Calculated properties

Mg_6 on Ru(0001) with 1 ML of H in fcc hollows, energetically preferred flat adsorption geometry by r2SCAN+rVV10 => shortest Mg-Mg distance within the cluster 2.97 Å, shortest distance to a surface H atom 2.04 Å, net Bader charge on the cluster 5.24 e, net Hirshfeld spin moment on the cluster 0.0 μB, adhesion energy against the free cluster frozen in this shape (positive if bound) 9.21 eV